Simulation summary

crystal; space group; experiment; method; remark; result
A15 V3Ge; Pm-3n; bulk modulus = 176.7 GPa (A15, 4 K, adiabatic); MS2; -; bulk elastic modulus 198 GPa
potassium molybdenum oxide K2Mo2O7; P-1, #2; -; RPBE; it relaxed far from the starting structure; theoretical direct band gap 3.47 eV